1. chalcopyrite copper iron sulfide: r²SCAN + SOC orbital moments (spins along c, Fe) 0.040 μB, orbital moments (spins along [1 −1 0], Fe) 0.038 μB
2. Ni$_8$Rh$_2$Zn (space group C2/m): r²SCAN + SOC orbital moments (spins along [0.19 0 1], Rh) 0.055 μB, orbital moments (spins along [1 0 −0.39], Rh) 0.058 μB
3. MnCo2 (space group I4/mmm): r²SCAN + SOC orbital moments (spins along c, Mn) 0.014 μB, orbital moments (spins along c, Co) 0.068 μB, orbital moments (spins along a, Mn) 0.016 μB
4. tetragonal As2 Fe1 Ru1 Sr1 (space group I-4m2): r²SCAN + SOC orbital moments (spins along [1 −1 0], Fe) 0.071 μB, orbital moments (spins along [110], Fe) 0.072 μB
5. Ni$_8$Ir$_2$Zn (space group C2/m): r²SCAN + SOC orbital moments (spins along [0.35 0 1], Ir) 0.091 μB, orbital moments (spins along [−0.65 0 1], Ir) 0.112 μB
6. Y2Co2Cu (space group C2/c): r²SCAN + SOC orbital moments (spins along [0.32 0 1], Y) -0.005 μB, orbital moments (spins along [0.32 0 1], Co) 0.073 μB
7. HgMnSe$_2$ (space group R-3m): r²SCAN + SOC orbital moments (spins along c, Mn) 0.030 μB, orbital moments (spins along c, Se) 0.018 μB, orbital moments (spins along a, Mn) 0.027 μB, orbital moments (spins along a, Se) 0.015 μB
8. Zr$_4$FeAu (space group P4/mcc): r²SCAN + SOC orbital moments (spins along a, Fe) 0.024 μB
9. Ba$_2$SrRhO$_6$ (space group Fm-3m): r²SCAN + SOC orbital moments (spins along c, Rh) 0.011 μB, orbital moments (spins along c, O) 0.006 μB, orbital moments (spins along a, Rh) 0.012 μB, orbital moments (spins along a, O) 0.006 μB
10. RhPd$_2$Ag (space group R-3m): r²SCAN + SOC orbital moments (spins along c, Rh) 0.099 μB, orbital moments (spins along c, Pd) 0.042 μB, orbital moments (spins along a, Rh) 0.102 μB, orbital moments (spins along a, Pd) 0.039 μB
11. VPd$_2$Au (space group Pmmm): r²SCAN + SOC orbital moments (spins along b, V) -0.015 μB, orbital moments (spins along b, Au) 0.017 μB, orbital moments (spins along c, V) 0.010 μB
12. Ti$_2$Ni$_9$Zn (space group P4/mmm): r²SCAN + SOC orbital moments (spins along c, Ti) -0.002 μB, orbital moments (spins along a, Ti) -0.001 μB
13. CrFe2Ni2 (space group P-1): r²SCAN + SOC orbital moments (spins along [1 0.61 0.82], Cr) -0.012 μB, orbital moments (spins along [−0.62 1 0.28], Cr) -0.008 μB
14. Ca2NbVO6 (space group P-1): r²SCAN + SOC orbital moments (spins along [−0.73 1 0.05], V) -0.042 μB, orbital moments (spins along [1 0.77 −0.05], V) -0.041 μB
15. YMnFeB$_2$ (space group I-4m2): r²SCAN + SOC orbital moments (spins along c, Mn) 0.018 μB, orbital moments (spins along a, Mn) 0.008 μB, orbital moments (spins along a, Fe) 0.038 μB
16. Na$_3$CrCl$_6$ (space group P-31c): r²SCAN + SOC orbital moments (spins along c, Cr) -0.017 μB
17. Pd$_2$NiGa (space group Fmmm): r²SCAN + SOC orbital moments (spins along c, Ni) 0.070 μB
18. LaRh$_2$Cu$_4$ (space group I4/mmm): r²SCAN + SOC orbital moments (spins along c, La) -0.013 μB, orbital moments (spins along c, Rh) 0.038 μB, orbital moments (spins along a, Rh) 0.077 μB
19. GaMoF$_6$ (space group R-3): r²SCAN + SOC orbital moments (spins along c, Mo) -0.074 μB, orbital moments (spins along a, Mo) -0.076 μB
20. Nb$_6$MnAl$_2$ (space group P-62m): r²SCAN + SOC orbital moments (spins along c, Mn) 0.007 μB
21. Mn$_2$Fe$_4$GeSi (space group R-3m): r²SCAN + SOC orbital moments (spins along a, Mn) 0.013 μB, orbital moments (spins along [0.50 1 0.10], Mn) 0.011 μB
22. LaSc2Co9 (space group R-3m): r²SCAN + SOC orbital moments (spins along c, La) -0.029 μB, orbital moments (spins along c, Sc) -0.019 μB, orbital moments (spins along a, La) -0.021 μB, orbital moments (spins along a, Sc) -0.014 μB
23. Sc$_2$HfZr$_4$Ti (space group P4/mmm): r²SCAN + SOC orbital moments (spins along b, Ti) -0.022 μB, orbital moments (spins along a, Zr) -0.021 μB, orbital moments (spins along a, Ti) -0.025 μB
24. Hf$_2$CrNi$_9$ (space group P4/mmm): r²SCAN + SOC orbital moments (spins along c, Cr) 0.010 μB, orbital moments (spins along a, Cr) 0.024 μB
25. MnPt$_3$Se$_8$ (space group R-3m): r²SCAN + SOC orbital moments (spins along [0.50 1 0.16], Mn) 0.025 μB
26. YCoSi (space group P4/nmm): r²SCAN + SOC orbital moments (spins along [1 −1 0], Co) 0.043 μB
27. Y2MgFeC (space group P4/mmm): r²SCAN + SOC orbital moments (spins along c, Fe) 0.061 μB, orbital moments (spins along a, Fe) 0.030 μB
28. MnNi$_5$ (space group Cmmm): r²SCAN + SOC orbital moments (spins along c, Mn) 0.015 μB, orbital moments (spins along b, Mn) 0.014 μB
29. KCaMoF6 (space group P-31c): r²SCAN + SOC orbital moments (spins along c, Mo) -0.073 μB, orbital moments (spins along [1 −1 0], Mo) -0.065 μB
30. BaFe$_2$F$_8$ (space group C2): r²SCAN + SOC orbital moments (spins along b, Fe) 0.012 μB, orbital moments (spins along [0.19 0 1], Fe) 0.012 μB
31. Ca$_2$MnP$_2$ (space group Ibam): r²SCAN + SOC orbital moments (spins along [−0.09 1 0], Mn) 0.008 μB, orbital moments (spins along [1 0.03 0], Mn) 0.008 μB
32. C6H18Cl4MnN2 (space group P21/c): r²SCAN + SOC orbital moments (spins along [1 0 −1], Mn) 0.005 μB, orbital moments (spins along b, Mn) 0.005 μB